Calculated properties

Calculations on orthorhombic Ga$_2$Al$_2$PN$_3$ in Fmm2, #42 with DFT-PBE yield a calculated band gap of 1.1 eV.

With HSE06@PBE, we obtain for the (010) surface of monoclinic InGaPAs in Cm, #8 (8.3 Å film) a calculated band gap of 1.7 eV.

Calculations on Na3Y3Se2S4 in P-1 with HSE06@PBE yield a calculated band gap of 3.2 eV.

Calculations on a (110) film of InAs (about 9 Å thick, with P for the outermost As) with PBE+D3(BJ) yield a calculated band gap of 0.9 eV.